First-principles data

Compound & System & Functional & Remark & Energy of the most strongly bound state found (relative to the separated reactants) [eV] & Reaction energy (from the most strongly bound state found to the separated products) [eV] \\
\hline
α-AlF3(01-12) with a single AlF3 ad-unit & ligand transfer F* + NbCl5 → Cl* + NbFCl4, which hands Cl to the added Al atom (originally bonded to 5 F), 1.92 nm² supercell & rev-vdW-DF2//r2SCAN+rVV10 & not checked against measurements & -1.51 & 1.60 \\